Simulation summary

Calculations on V_O near the a-Al$_2$O$_3$/a-InGaZnO$_4$ interface (site with 1 Al, 1 Ga and 1 Zn neighbors in amorphous InGaZnO$_4$, 0.2 Å away from interface 1) with TASK (remark: one site in one model; shallow levels aren't counted; a lower structure may be missing) yield a q(E$_F$ = E$_{VBM}$), a-InGaZnO$_4$ of 2 e and a defect charge state with the Fermi level at the conduction band edge of amorphous InGaZnO$_4$ of 0.00 e. Calculations on an O vacancy near the interface of amorphous HfO2 on amorphous InGaZnO4 (2.7 Å into the amorphous InGaZnO4 from interface 1, at a site bonded to 1 Ga + 1 In + 1 Zn) with HISS (remark: one site in one model; shallow levels aren't counted; a lower structure may be missing) yield a q(E$_F$ = E$_{VBM}$), a-InGaZnO$_4$ of 2 e and a defect charge state with the Fermi level at the conduction band edge of amorphous InGaZnO$_4$ of 0.00 e.